Simulation summary

| formula | symmetry | functional | result |
|---|---|---|---|
| BaYPdTe3 | Cmcm | r2SCAN+rVV10 | bare Drude plasma energy 2.00 eV; lowest of the three principal unscreened plasma energies 1.54 eV; first (lowest) plasmon energy 13.47 eV; percentage of solar radiation absorbed by an opaque slab 70 %; visible light transmission (VLT) through a 10 nm film 62 %; hyperbolic bandwidth 0.00 eV |
| ScHfRh2 | P4/mmm | DFT (r2SCAN) | bare Drude plasma energy 5.84 eV; lowest of the three principal unscreened plasma energies 5.64 eV; first (lowest) plasmon energy 12.14 eV; localised surface plasmon Q factor (−ε_1/ε_2) for 633 nm light 0.26; percentage of solar radiation absorbed by an opaque slab 44 %; visible light transmission (VLT) through a 10 nm film 47 % |
| Au6ZnGa | P-1 | DFT (r2SCAN) | bare Drude plasma energy 6.77 eV; lowest of the three principal unscreened plasma energies 6.32 eV; localised surface plasmon Q factor (−ε_1/ε_2) for 633 nm light 1.4; percentage of solar radiation absorbed by an opaque slab 22 %; visible light transmission (VLT) through a 10 nm film 25 %; hyperbolic bandwidth 0.00 eV |
| Sc3Zr3TaN8 | R-3m | DFT (r2SCAN) | bare Drude plasma energy 4.60 eV; first (lowest) plasmon energy 1.73 eV; transparency bandwidth above the plasmon resonance 1.01 eV; percentage of solar radiation absorbed by an opaque slab 57 %; visible light transmission (VLT) through a 10 nm film 87 %; hyperbolic bandwidth 0.00 eV |
| YPt7Si2 | I4/mmm | DFT (r2SCAN) | bare Drude plasma energy 4.41 eV; lowest of the three principal unscreened plasma energies 3.86 eV; first (lowest) plasmon energy 16.94 eV; percentage of solar radiation absorbed by an opaque slab 43 %; visible light transmission (VLT) through a 10 nm film 20 %; hyperbolic bandwidth 0.00 eV |
| LaVB4 | P6/mmm | DFT (r2SCAN) | bare Drude plasma energy 3.99 eV; lowest of the three principal unscreened plasma energies 2.62 eV; first (lowest) plasmon energy 21.85 eV; localised surface plasmon Q factor (−ε_1/ε_2) for 633 nm light 0.03; percentage of solar radiation absorbed by an opaque slab 41 %; visible light transmission (VLT) through a 10 nm film 17 % |
| Hf2V3Rh | R-3m | DFT (r2SCAN) | bare Drude plasma energy 2.96 eV; lowest of the three principal unscreened plasma energies 2.81 eV; first (lowest) plasmon energy 9.11 eV; localised surface plasmon Q factor (−ε_1/ε_2) for 633 nm light 0.37; percentage of solar radiation absorbed by an opaque slab 36 %; visible light transmission (VLT) through a 10 nm film 17 % |
| Mg3Rh3CuGa2 | P-62m | DFT (r2SCAN) | bare Drude plasma energy 5.00 eV; lowest of the three principal unscreened plasma energies 4.34 eV; first (lowest) plasmon energy 14.39 eV; localised surface plasmon Q factor (−ε_1/ε_2) for 633 nm light 0.19; percentage of solar radiation absorbed by an opaque slab 41 %; visible light transmission (VLT) through a 10 nm film 33 % |